Compound; Space group; Case; Method; Energy of formation [eV per atom]
O1-cobalt(IV) oxide; -; spin-unpolarized; r2SCAN+rVV10; -1.01
La2ICl2; C2/m; -; r2SCAN+rVV10; -2.02
SmSn2Zn; No. 129; -; r²SCAN; -0.52
Co2O5Pt; No. 15; -; r²SCAN; -0.97
AlH6Nd; No. 166; -; r²SCAN; -0.38
MgO3V; No. 2; -; r2SCAN+rVV10; -2.84
Ca2HNi9Zn; No. 35; -; r²SCAN; -0.13
AlF6LiRb2; No. 164; -; r2SCAN0; -3.54
HfNaO8TaW; No. 82; -; r²SCAN; -2.86
Ir2Li3Sb2Sc; No. 122; -; r²SCAN; -0.67
CuF6FeRb; No. 1; -; r2SCAN+rVV10; -2.50
CuLaO5SrTl; No. 39; -; r²SCAN; -2.12
Mg2MnO3; No. 164; -; r2SCANh; -2.65
RbCuMoS4; I-4; -; r²SCAN; -0.87
Pa3Os2RhP3; P3m1; -; r²SCAN; -1.08
B2O9P2Sr; No. 5; -; r²SCAN; -2.68